Computed values

| Crystal | Case | Functional | Remark | Result |
|---|---|---|---|---|
| wurtzite GaN with Sc on 8.33% of the cation sites | (0001) film at +2% biaxial strain, one quasi-random Ga44Sc4N48 cell, lowest unconstrained path found for polarization reversal in 48 formula units | PBEsol | not checked against measurements | polarization switching barrier 94.8 meV per formula unit |
| wurtzite GaN with Gd on 50% of the cation sites | stress-free, one quasi-random Ga24Gd24N48 cell, uniform polarization reversal through the layered hexagonal structure | r2SCAN+rVV10 | not checked against measurements | polarization switching barrier 172.3 meV per formula unit; reaction energy of polarization switching, E_final − E_initial, without dopant rearrangement 14.2 meV per formula unit |
| polar orthorhombic ZrO2 whose cation sites are 3.12% La and 3.12% Al, with 1.56% of the O sites vacant to compensate | unstressed, one Zr30LaAlO63 SQS, uniform polarization inversion, polar → tetragonal → reversed polar | r2SCAN+rVV10 | not checked against measurements | polarization switching barrier 27.2 meV per formula unit; reaction energy of polarization switching, E_final − E_initial, without dopant rearrangement 19.5 meV per formula unit; switched charge density along c divided by two (P_s) 47.5 μC/cm² |
| HfO2, polar orthorhombic phase (Pca21) | +3% biaxially strained (011) film, homogeneous polarization reversal along the T-phase path | HSE06 on r2SCAN+rVV10 geometries | not checked against measurements; the tetragonal structure is distorted | polarization switching barrier 57.6 meV per formula unit |
| wurtzite AlN with O on 12.5% of the anion sites and compensating vacancies on 4.17% of the cation sites | stress-free, Al46N42O6 cell, lowest unconstrained path found for polarization reversal in 48 formula units | PBEsol | not checked against measurements | polarization switching barrier 76.7 meV per formula unit |
| wurtzite ZnO alloyed with Mg at 33.3% of the cation sites | Zn32Mg16O48 SQS (one configuration), (0001) film strained biaxially by -2%, homogeneous +P to -P or reverse switching through the layered hexagonal structure | PBEsol | not checked against measurements | polarization switching barrier 302.9 meV per formula unit; reaction energy of polarization switching, E_final − E_initial, without dopant rearrangement -0.1 meV per formula unit |
| polar orthorhombic (Pca21) Hf0.5Zr0.5O2 with Gd on 12.5% of the cation sites, Ti on 6.25% of the cation sites and compensating vacancies on 3.12% of the O sites | stress-free, one quasi-random Hf13Zr13Gd4Ti2O62 cell, lowest unconstrained path found for polarization reversal in 32 formula units | PBEsol | not checked against measurements; the polar phase is strongly distorted | polarization switching barrier 57.6 meV per formula unit |
| w-Ga0.75Sc0.25N with mutually compensating cation and nitrogen vacancies (2.08% and 2.08% of the respective sublattices) | no applied stress, one quasirandom Ga35Sc12N47 supercell, lowest-energy route found for polarity inversion of 48 f.u., path unconstrained | LDA | not checked against measurements | polarization switching barrier 88.3 meV per formula unit |
| polar orthorhombic (Pca21) ZrO2 with Al on 12.5% of the cation sites and F on 6.25% of the anion sites | stress-free, one quasi-random Zr28Al4O60F4 cell, lowest unconstrained path found for polarization reversal in 32 formula units | LDA | not checked against measurements; the polar phase is strongly distorted; a more distorted form of the stress-free polar phase is lower | polarization switching barrier 29.6 meV per formula unit |
| polar orthorhombic (Pca21) Hf0.5Zr0.5O2 with Ga on 6.25% of the cation sites and compensating vacancies on 1.56% of the O sites | (001) film at +1% biaxial strain, one quasi-random Hf15Zr15Ga2O63 cell, uniform polarization reversal through the tetragonal structure | PBEsol | not checked against measurements; the tetragonal structure is distorted | polarization switching barrier 39.3 meV per formula unit; reaction energy of polarization switching, E_final − E_initial, without dopant rearrangement 29.9 meV per formula unit; switched charge density along c divided by two (P_s) 42.2 μC/cm² |
| ZrO2 (polar orthorhombic, No. 29) doped with Sc and Nb on 3.12% and 3.12% of the cation sites respectively | unstressed, one Zr30ScNbO64 SQS, uniform polarization inversion, polar → tetragonal → reversed polar | HSE06 on r2SCAN+rVV10 geometries | not checked against measurements | polarization switching barrier 38.8 meV per formula unit |
| polar orthorhombic (Pca21) ZrO2 with La on 6.25% of the cation sites, compensating vacancies on 1.56% of the O sites and uncompensated vacancies on 1.56% of the O sites | stress-free, one quasi-random Zr30La2O62 cell, uniform polarization reversal with the polar and spacer layers swapping roles | r²SCAN | not checked against measurements | polarization switching barrier 42.2 meV per formula unit; reaction energy of polarization switching, E_final − E_initial, without dopant rearrangement 29.0 meV per formula unit; switched charge density along c divided by two (P_s) 43.4 μC/cm² |